Computed values

At the DFT-PBEsol level, the L10 CuAu (101) surface (11.1 Å slab) shows an E_vac − EF of 5.1 eV.
According to HSE03, the (10-10) surface of Mg4AuZn3 (R-3m) (5.3 Å film) has an E_vac − EF of 3.8 eV.
According to DFT-r2SCAN, a (100) slab of Ga₂Sc₄O (roughly 8 angstroms thick, using the ordered phase's crystallographic axes) has an E_vac − EF of 3.1 eV.
At the DFT-PBEsol level, the Pd₂Nb (110) surface (I4/mmm, no. 139) (9.4 Å slab) shows an E_vac − EF of 4.8 eV.
According to DFT-r2SCAN, the Pd₃Ta (001) surface (Pmmn, no. 59) (14.5 Å slab) has an E_vac − EF of 4.8 eV.
At the DFT-r2SCAN level, a (110) slab of GaCoSc₂ (≈9 Å thick, Ga → Ru substitution at the outermost Ga sites) (remark: doubtful) shows an E_vac − EF of 3.8 eV.
At the DFT-HSE06 level, the NiPtSb₄ (110) surface (P2/m, no. 10) (12.6 Å slab) shows an E_vac − EF of 4.8 eV.
At the DFT-HSE06 level, the Nb₃Ti₂N₅ (010) surface (C2/m, no. 12) (4.3 Å slab) shows an E_vac − EF of 2.5 eV.